DFT results

[ωB97X-D3(BJ)] gaseous Rh(PF3)2⁺, singlet, cation of: bis(trifluorophosphine)rhodium: central atom–ligand distance d(Rh–P) = 2.121 Å, bond angle ∠(P–Rh–P) = 88 deg